| Formula | System | Method | Remark | Initial-state O 1s core-level shift (CLS) from the mean O binding energy in the defect-free film [eV] | O 1s BE shift (initial state only, same atom, defective minus pristine) [eV] |
|---|---|---|---|---|---|
| amorphous InGaZnO4 quenched at 3 K/ps | O atom (bonded to 1 In, 1 Ga and 1 Zn; 3.29 Å from the defect) at an O vacancy holding two H (charge +2; as one H on metal and a hydroxyl; the missing O was bonded to 1 In, 1 Ga and 1 Zn; nearest metals In at 2.0 Å, Ga at 2.0 Å, Zn at 2.5 Å, Zn at 2.9 Å and Ga at 2.9 Å) | r²SCAN | not checked against measurements; a learned potential made the glass; without the cell's charged background, about 0.2 eV higher per unit of positive charge; with the core hole its sign may differ | 0.15 | 0.15 |